Simulation summary

amorphous indium-gallium oxide (1:1 In:Ga), O atom (bonded to 1 In and 2 Ga; 3.67 Å from the defect) at an O vacancy with one H 2.6 Å away (charge -1; as H on metal; the missing O was bonded to 2 In and 1 Ga; the metals nearest to the vacant site are Ga at 1.6 Å, In at 1.9 Å, In at 2.0 Å, Ga at 3.6 Å and In at 3.7 Å) by HSE06 on r2SCAN geometries (remark: such values missed their lab check; a learned potential made the glass; metals trap two of the electrons, and in HSE06 such forms are almost never as stable as charge +1) => quadrupole coupling C_Q of ¹⁷O 5.50 MHz
amorphous indium-gallium oxide (1:5 In:Ga), O atom (bonded to 3 Ga; 3.70 Å from the defect) (the lower in coupling of 2 such) at an O vacancy holding one H (charge -1; as H on metal; the missing O was bonded to 4 Ga; nearest metals Ga at 1.4 Å, Ga at 1.8 Å, Ga at 2.3 Å, Ga at 2.5 Å and Ga at 3.3 Å) by LAK on r2SCAN geometries (remark: such values missed their lab check; a learned potential made the glass; it may ionize in a larger cell; metals trap two of the electrons, and in HSE06 such forms are almost never as stable as charge +1) => quadrupole coupling C_Q of ¹⁷O 2.96 MHz
amorphous In-Ga-Zn oxide (In:Ga:Zn = 1:3:6), O atom (bonded to 1 In and 3 Zn; 2.82 Å from the defect) at an O vacancy holding two H (charge 0; as two H on metals; the missing O was bonded to 4 Zn; nearest metals Zn at 1.8 Å, Zn at 2.1 Å, Zn at 2.4 Å, Zn at 2.8 Å and Ga at 3.4 Å) by r²SCAN (remark: such values missed their lab check; a learned potential made the glass; the sign means little, as η is near 1) => quadrupole coupling C_Q of ¹⁷O -1.34 MHz, field-gradient asymmetry η 0.92
amorphous Ga-Zn oxide (Ga:Zn = 5:1), O atom (bonded to 2 Ga and 1 Zn; 3.69 Å from the defect) at an O vacancy holding two H (charge +2; as one H on metal and a hydroxyl; the missing O was bonded to 3 Ga; nearest metals Ga at 1.8 Å, Ga at 1.8 Å, Ga at 2.5 Å, Ga at 3.3 Å and Ga at 3.4 Å) by r²SCAN (remark: such values missed their lab check; a learned potential made the glass) => quadrupole coupling C_Q of ¹⁷O 5.23 MHz, field-gradient asymmetry η 0.53
a-Ga2O3, O atom (bonded to 3 Ga at 1.83 to 1.92 Å) (the lower in coupling of 2 such), quenched sample no. 5, free of defects by r²SCAN (remark: such values missed their lab check; a learned potential made the glass) => quadrupole coupling C_Q of ¹⁷O 6.19 MHz, field-gradient asymmetry η 0.28
amorphous oxide with a metal composition of In:Ga:Zn = 1:2:1, O atom (bonded to 1 In, 1 Ga and 1 Zn; 3.05 Å from the defect) at an O vacancy (charge +2; the missing O was bonded to 1 In, 1 Ga and 1 Zn; nearest metals Zn at 2.4 Å, Ga at 2.8 Å, In at 2.9 Å, Ga at 3.1 Å and Ga at 3.2 Å) by HSE06 on r2SCAN geometries (remark: such values missed their lab check; a learned potential made the glass) => quadrupole coupling C_Q of ¹⁷O 6.07 MHz
amorphous gallium-zinc oxide (1:1 Ga:Zn), O atom (bonded to 2 Ga and 1 Zn; 3.50 Å from the defect) at an O vacancy with one H 2.2 Å away (charge -1; as H on metal; the missing O was bonded to 1 Ga and 3 Zn; the metals nearest to the vacant site are Zn at 1.5 Å, Zn at 1.9 Å, Zn at 2.1 Å, Ga at 2.3 Å and Ga at 3.4 Å) by LAK on r2SCAN geometries (remark: such values missed their lab check; a learned potential made the glass; the structure isn't a minimum in HSE06; metals trap two of the electrons) => quadrupole coupling C_Q of ¹⁷O 5.44 MHz
amorphous indium-gallium oxide (2:1 In:Ga), O atom (bonded to 2 In and 1 Ga; 2.68 Å from the defect) at an O vacancy holding two H (charge 0; as two H on metals; the missing O was bonded to 2 In and 2 Ga; nearest metals Ga at 2.0 Å, Ga at 2.0 Å, In at 2.6 Å, In at 2.6 Å and Ga at 3.5 Å) by LAK on r2SCAN geometries (remark: such values missed their lab check; a learned potential made the glass) => quadrupole coupling C_Q of ¹⁷O 4.99 MHz
amorphous indium-zinc oxide (2:1 In:Zn), O atom (bonded to 3 In and 1 Zn; to 3 In without the defect; 3.94 Å from the defect) at interstitial H (charge -1; as H on metal; nearest metals In at 1.9 Å, In at 1.9 Å, In at 2.5 Å, In at 3.1 Å and In at 3.4 Å) by HSE06 on r2SCAN geometries (remark: such values missed their lab check; a learned potential made the glass; the structure isn't a minimum in HSE06; usually not the lowest form at this charge; includes a lasting rearrangement of the glass) => quadrupole coupling C_Q of ¹⁷O 4.43 MHz
amorphous gallium-zinc oxide (2:1 Ga:Zn), O atom (bonded to 2 Ga and 1 Zn; 3.54 Å from the defect) at interstitial H (charge +1; as a hydroxyl; nearest metals Ga at 2.3 Å, Zn at 2.5 Å, Zn at 2.5 Å, Ga at 2.9 Å and Ga at 3.1 Å) by r²SCAN (remark: such values missed their lab check; a learned potential made the glass) => quadrupole coupling C_Q of ¹⁷O 5.27 MHz, field-gradient asymmetry η 0.23
amorphous oxide with a metal composition of In:Ga:Zn = 3:1:1, O atom (bonded to 3 In; 2.96 Å from the defect) at an O vacancy holding two H (charge +2; as one H on metal and a hydroxyl; the missing O was bonded to 1 In and 2 Ga; nearest metals Ga at 1.9 Å, Ga at 2.2 Å, In at 2.8 Å, In at 3.4 Å and In at 3.5 Å) by r²SCAN (remark: such values missed their lab check; a learned potential made the glass) => quadrupole coupling C_Q of ¹⁷O 5.22 MHz, field-gradient asymmetry η 0.46
amorphous oxide with a metal composition of In:Ga:Zn = 3:2:1, O atom (bonded to 4 In; 3.86 Å from the defect) at interstitial H (charge -1; as H on metal; nearest metals In at 1.8 Å, Ga at 1.9 Å, Ga at 2.3 Å, In at 2.6 Å and Ga at 3.7 Å) by HSE06 on r2SCAN geometries (remark: such values missed their lab check; a learned potential made the glass; usually not the lowest form at this charge; includes a lasting rearrangement of the glass) => quadrupole coupling C_Q of ¹⁷O 3.18 MHz
amorphous gallium-zinc oxide (1:5 Ga:Zn), O atom (bonded to 4 Zn; 3.50 Å from the defect) at interstitial H (charge -1; as H on metal; nearest metals Zn at 1.7 Å, Zn at 1.7 Å, Zn at 2.2 Å, Zn at 2.8 Å and Zn at 3.4 Å) by LAK on r2SCAN geometries (remark: such values missed their lab check; a learned potential made the glass; usually not the lowest form at this charge) => quadrupole coupling C_Q of ¹⁷O -1.45 MHz
amorphous oxide with a metal composition of In:Ga:Zn = 2:1:2, O atom (bonded to 3 In and 1 Zn; 2.47 Å from the defect) at interstitial H (charge -1; as a hydroxyl; nearest metals In at 2.6 Å, In at 2.6 Å, Zn at 2.8 Å, In at 2.9 Å and Zn at 3.1 Å) by LAK on r2SCAN geometries (remark: such values missed their lab check; a learned potential made the glass; it may ionize in a larger cell; metals trap two of the electrons, and in HSE06 such forms are almost never as stable as charge +1) => quadrupole coupling C_Q of ¹⁷O 2.40 MHz
amorphous oxide with a metal composition of In:Ga:Zn = 4:1:1, O atom (bonded to 3 In and 1 Zn; 2.77 Å from the defect) at an O vacancy (charge 0; the missing O was bonded to 4 In; nearest metals In at 1.8 Å, In at 2.1 Å, In at 2.2 Å, In at 2.8 Å and In at 3.5 Å) by r²SCAN (remark: such values missed their lab check; a learned potential made the glass; includes a lasting rearrangement of the glass) => quadrupole coupling C_Q of ¹⁷O -1.86 MHz, field-gradient asymmetry η 0.43
amorphous indium-gallium oxide (1:2 In:Ga), O atom (bonded to 1 In and 2 Ga at 1.83 to 2.17 Å), quenched sample no. 7, free of defects by r²SCAN (remark: such values missed their lab check; a learned potential made the glass; the sign means little, as η is near 1) => quadrupole coupling C_Q of ¹⁷O 4.98 MHz, field-gradient asymmetry η 0.96
amorphous indium-zinc oxide (1:2 In:Zn), O atom (bonded to 2 In and 3 Zn; 3.29 Å from the defect) at interstitial H (charge -1; as H on metal; nearest metals In at 1.9 Å, In at 2.0 Å, Zn at 2.8 Å, In at 2.9 Å and Zn at 3.1 Å) by LAK on r2SCAN geometries (remark: such values missed their lab check; a learned potential made the glass; usually not the lowest form at this charge) => quadrupole coupling C_Q of ¹⁷O -2.82 MHz
amorphous oxide with a metal composition of In:Ga:Zn = 2:3:1, O atom (bonded to 1 In and 2 Ga; 3.49 Å from the defect) at an O vacancy (charge +2; the missing O was bonded to 4 In; nearest metals In at 2.0 Å, In at 2.3 Å, In at 2.3 Å, In at 2.4 Å and Ga at 3.8 Å) by HSE06 on r2SCAN geometries (remark: such values missed their lab check; a learned potential made the glass; includes a lasting rearrangement of the glass) => quadrupole coupling C_Q of ¹⁷O 5.66 MHz
amorphous oxide with a metal composition of In:Ga:Zn = 1:4:1, O atom (bonded to 2 Ga and 1 Zn; 2.93 Å from the defect) at interstitial H (charge -1; as H on metal; nearest metals In at 1.7 Å, Ga at 2.6 Å, In at 2.7 Å, Ga at 2.8 Å and Zn at 2.8 Å) by HSE06 on r2SCAN geometries (remark: such values missed their lab check; a learned potential made the glass; usually not the lowest form at this charge) => quadrupole coupling C_Q of ¹⁷O 6.31 MHz
low-density amorphous structure of InGaZnO4 at 4.75 grams per cubic centimetre, O atom (bonded to 1 In, 1 Ga and 1 Zn; 3.73 Å from the defect) at two interstitial H from a split H2 (charge 0; as one H on metal and a hydroxyl; the metals nearest to either H are Zn at 1.9 Å, In at 1.9 Å, Ga at 2.4 Å, In at 2.5 Å and Zn at 3.2 Å) by HSE06 on r2SCAN geometries (remark: such values missed their lab check; a learned potential made the glass) => quadrupole coupling C_Q of ¹⁷O 4.72 MHz
amorphous indium-zinc oxide (5:1 In:Zn), O atom (bonded to 2 In and 2 Zn; 3.60 Å from the defect) at interstitial H (charge -1; as a hydroxyl; nearest metals Zn at 2.5 Å, Zn at 2.6 Å, In at 2.7 Å, In at 2.7 Å and In at 2.8 Å) by r²SCAN (remark: such values missed their lab check; a learned potential made the glass; it may ionize in a larger cell; metals trap two of the electrons, and in HSE06 such forms are almost never as stable as charge +1) => quadrupole coupling C_Q of ¹⁷O -2.40 MHz, field-gradient asymmetry η 0.37
amorphous oxide with a metal composition of In:Ga:Zn = 10:1:1, O atom (bonded to 3 In and 1 Ga; 3.34 Å from the defect) at interstitial H (charge +1; as a hydroxyl; nearest metals In at 2.7 Å, In at 2.7 Å, In at 2.7 Å, In at 3.2 Å and In at 3.2 Å) by HSE06 on r2SCAN geometries (remark: such values missed their lab check; a learned potential made the glass; the structure isn't a minimum in HSE06) => quadrupole coupling C_Q of ¹⁷O -2.98 MHz